Calculated properties

low-density amorphous InGaZnO4 (4.75 g/cm³), In atom (bonded to 4 O; 2.71 Å from the defect) at interstitial H (charge -1; as a hydroxyl; nearest metals Zn at 2.5 Å, In at 2.7 Å, In at 2.7 Å, Ga at 2.9 Å and Ga at 3.6 Å) / DFT (r2SCAN) (remark: such values missed their lab check, which had only other elements; a learned potential made the glass; it may ionize in a larger cell; metals trap two of the electrons, and in HSE06 such forms are almost never as stable as charge +1) / C_Q(¹¹⁵In) -265 MHz / asymmetry parameter of the nuclear quadrupole interaction 0.54